First-principles data

a-InGaZnO₄ (cooling rate 270 K/ps), O atom (bonded to 1 In and 2 Ga at 1.83 to 2.17 Å), melt-quench model no. 7, without defects; LAK on r2SCAN geometries (remark: such values missed their lab check; a learned potential made the glass); C_Q (e²qQ/h) of ¹⁷O: 4.72 MHz